Calculated properties

MnS<sub>2</sub>O<sub>6</sub>F<sub>2</sub> in P-3, #147, 2D sheet, 3 monolayers by LDA+U => magnetization M 0.45 μB per atom
Ag<sub>2</sub>PdCoF<sub>6</sub> in P-1, #2 by HSE06 => magnetization M 0.30 μB per atom
EuPtGe(001) surface in P2<sub>1</sub>3, #198, film 6.5 angstroms in thickness by HISS => magnetization M 2.42 μB per atom
BaTb<sub>2</sub>PdO<sub>5</sub> in P4/mbm, #127 by PBEsol => magnetization M 1.33 μB per atom